Compound & Symmetry & Theory & Computed E$_g$^dir [eV] \\
\hline
AlInGa4N6 & Cm & PBE & 1.529 \\